First-principles data

Compound	Symmetry	Theory	Volumetric mass density [g/cm3]	Cohesive energy per atom [eV/atom]	Density of states at the Fermi level [per eV per atom]
CFe6Ga2	Fm-3m	DFT (r2SCAN)	7.74	4.56	0.611